Simulation summary

orthorhombic IrV was studied in MS2, where its calculated VBM–CBM gap equals 0.00 eV.
Within HSE06, MoLi3O3F3 in R3 (at 6 GPa) is found to have a calculated VBM–CBM gap of 5.70 eV.
Within HSE06, In2RhAu in P4/mmm is found to have a calculated VBM–CBM gap of 0.00 eV.
Within DD-RSH-CAM, Na2KCsTe2 in P4mm is found to have a calculated VBM–CBM gap of 3.49 eV.
N2S3O in Cc (at 4 GPa) was studied in DD-r²SCANH, where its calculated VBM–CBM gap equals 3.51 eV.
AuTa in P4/mmm (3 + 3 superlattice) was studied in HSE06, where its calculated VBM–CBM gap equals 0.00 eV.
Within HSE06, Ga4ScN5 in I-4m2 is found to have a calculated VBM–CBM gap of 3.02 eV.
SiO2 (silicon dioxide) in P6322 (+2.4% uniaxial strain along [0001]) was studied in r2SCAN, where its calculated VBM–CBM gap equals 6.13 eV. Measurements on unstrained SiO2 (amorphous, fused silica) find a band gap of 9.0 eV (298 K).
Al2GaNP2 in Imm2 was studied in PBEsol+D3(BJ), where its calculated VBM–CBM gap equals 0.42 eV.
Within MS0, In2LaNaCl6 in R3 is found to have a calculated VBM–CBM gap of 4.04 eV.
Within LAK, AlAuSe2 in P2/c is found to have a calculated VBM–CBM gap of 1.20 eV.
GaTlLi2Te4 in I-4 (+2% uniaxial strain along [001], other dimensions held) was studied in HSE06, where its calculated VBM–CBM gap equals 1.68 eV.
Within evGW0@r²SCAN, ZrS2 (zirconium(IV) sulfide) in R-3m (-1.5% biaxial strain in the (0001) plane) is found to have a calculated VBM–CBM gap of 1.76 eV. Measurements on unstrained ZrS2 (P-3m1) find a band gap of 1.82 eV.
Nb4Si3GeSe4 in I-42m was studied in HSE06+D3(BJ), where its calculated VBM–CBM gap equals 0.00 eV.
Within PBEsol+DMFT, HfRhPtMg in I-4m2 is found to have a calculated VBM–CBM gap of 0.00 eV.
Within HSE06, KLiO in Cmce is found to have a calculated VBM–CBM gap of 4.00 eV.
PdYLiSi in F-43m was studied in LDA, where its calculated VBM–CBM gap equals 0.66 eV.
Within r2SCAN, AlScN2 in P4/mmm (at 4 GPa) is found to have a calculated VBM–CBM gap of 1.10 eV.
Within PBE0@PBE, rock-salt CaO in Fm-3m is found to have a calculated VBM–CBM gap of 6.36 eV. In the lab, it shows a band gap of 7.0 eV.
InAsO4 (indium(III) arsenate) in Cmmm was studied in TPSSh, where its calculated VBM–CBM gap equals 1.22 eV.
Zn4HgSeTe4 in R3m was studied in LDA, where its calculated VBM–CBM gap equals 0.00 eV.
Within HSE06, GaAl3As4 in P-4m2 is found to have a calculated VBM–CBM gap of 2.10 eV. In the lab, Ga0.25Al0.75As (alloy, F-43m) shows a band gap of 2.0 eV (300 K, indirect, Schottky barrier photoresponse).
Within HSE06, Ag6SrF8 in R-3 (-1.5% uniaxial strain along [1-100]) is found to have a calculated VBM–CBM gap of 2.27 eV.
Within HSE06, Ga3AlSb3As in Pm is found to have a calculated VBM–CBM gap of 0.29 eV.